Simulation summary

[N12] PdCu2Ag6 (Immm, No. 71): enthalpy of formation = 0.0 eV atom⁻¹